Task: estimate the r2SCAN result for indium diffusing by the vacancy mechanism in cubic nickel monoaluminide (No. 221) (initial configuration In on Ni site plus V(Ni), ground-state pair has In shifted to the Al site) (remark: not checked against measurements; the host rearranges differently round the pair and the lone vacancy).
Answer: solute-vacancy binding energy (positive if they attract) 0.43 eV

Q: What does LC-ωPBE-D3(BJ)/SMD//B3LYP-D4 give for the aqueous cleavage of the Cd-Se bond of Cd(OH)(H2O)2-SeH (a cluster model of CdSe) by acid hydrolysis with H3O⁺ (3 further explicit waters, etchant at 1 mol/L, hydrolysis) (remark: this method missed its lab check; includes the metal's uptake of water; the metal may hold too few waters)?
A: The Gibbs energy of the reactant complex relative to the separated reactants (25 °C) is -46.8 kJ/mol and the Gibbs energy of the product complex relative to the separated reactants (25 °C) is -8.4 kJ/mol.

Q: What does HSE06 give for Se on As's site in zinc-blende GaAs (F-43m) (in its lowest form at each charge)?
A: The isotropic principal value of the elastic dipole (positive if it expands the crystal) (charge +1, Fermi level at the valence band top) is 1.8 eV.

Task: estimate the HSE06 ΔSCF on r²SCAN+rVV10 geometries result for a C atom (bonded to H and 2 O) of intact adsorbed HCOOH on bare InP(110) (coverage 0.68 per nm²) (remark: its lab check passed, but had no case like this; less sure, as electrons probably drifted into a level that the hole pulls down).
Answer: core-level C 1s binding energy (from the vacuum level of the adsorbate-free surface, calibrated to one measured line) 293.98 eV

Q: What does HSE06 on r²SCAN+rVV10 geometries give for a parallel bilayer of H-WTe2 on SnS2 in AbC BcB stacking (site order bottom to top, uppercase = anion, coherently strained layers) (remark: not checked against measurements)?
A: The calculated band gap is 0.3 eV.

Task: estimate the r2SCAN result for an O atom (bonded to 4 In; 2.96 Å from the defect) at interstitial H (charge +1; as a hydroxyl; nearest metals Zn at 2.5 Å, In at 2.8 Å, In at 2.9 Å, In at 2.9 Å and In at 3.0 Å) in amorphous In-Ga-Zn oxide (In:Ga:Zn = 10:1:1) (remark: such values missed their lab check; a learned potential made the glass).
Answer: quadrupole coupling C_Q of ¹⁷O -2.50 MHz and field-gradient asymmetry η 0.75

Q: What does HSE06 at r²SCAN's lattice give for titanium incorporated on the indium sublattice neighboring nitrogen incorporated on the oxygen sublattice (TiIn–NO) in bixbyite indium(III) oxide (No. 206) (charge 0, C1 symmetry, local vibrational mode: the highest of 3, mainly a stretch of Ti-N) (remark: its lab check passed, but had no case like this; the structure may be metastable in r2SCAN)?
A: The harmonic wavenumber is 781 cm-1.

Q: What does r2SCAN give for osmium diffusing by the vacancy mechanism in cubic tungsten (No. 229) (substituting for W, as a complex with a vacant W site) (remark: this method missed its lab check on differences between solutes)?
A: The activation energy of diffusion with equilibrium vacancies is 4.85 eV and the activation energy of diffusion at a fixed vacancy concentration is 1.24 eV.

Q: What does optB86b-vdW on r²SCAN geometries give for rhenium diffusing by the vacancy mechanism in trigonal tungsten semicarbide (No. 162) (at a W lattice site with a paired W vacancy, rich limits bounded by the pure elements or by spontaneously forming vacancies, no competing compounds included) (remark: the same calculation in r2SCAN missed its lab check; diffusion in real samples may be far faster)?
A: The activation energy of diffusion with equilibrium vacancies (W-rich) is 4.16 eV and the activation energy of diffusion with equilibrium vacancies (C-rich) is 4.08 eV.

Q: What does r²SCAN+rVV10 on rev-vdW-DF2 geometries give for an ordered monolayer of the carboxylic acid C13H10O2 (R-COOH → RCOO* + H*, R = biphenyl-4-yl, H* on a surface anion) on bare wurtzite ZnO(10-10) (3.98 molecules per nm², 2 per cell) (remark: this kind of calculation missed its lab check; such changes were mostly too negative)?
A: The change in work function on coating (the step in the vacuum level, with no band bending) is -1.24 eV.

Task: estimate the TASK on r²SCAN geometries result for R3m InGaZnO4 with Ge substituted for 4% of the Ga atoms (4.9×10²⁰ cm⁻³) (gallium and zinc occupying different crystal layers, neutral dopant superlattice, r2SCAN cell parameters of the undoped host, SOC excluded) (remark: not checked against measurements).
Answer: Fermi level above the conduction band edge (undoped host with as many electrons in rigid bands) 0.714 eV and density of states at the Fermi level (undoped host with as many electrons in rigid bands) 1.2e+21 per eV per cm³

Q: What does harmonic transition-state theory on rev-vdW-DF2 give for the reaction Si2Cl6* → 2 SiCl3* on Si-terminated tetragonal MoSi2(112) precovered with 16.9 Si per nm² (cell cross-section 1.24 nm^2) (remark: this method missed its lab check on clean surfaces' barriers; the surface itself rearranges; the layer rearranges into a lower form than its reference; the layer has a lower arrangement that the search missed; counts from the reactant's rearranged layer; a lower path, on which other bonds change too, may exist; DFT didn't follow the whole path; may be too fast, as any rise to the separated fragments isn't counted)?
A: The log10 of the forward rate constant in s⁻¹ (200 °C) is 5.2, the log10 of the forward rate constant in s⁻¹ (300 °C) is 6.6 and the log10 of the forward rate constant in s⁻¹ (400 °C) is 7.5.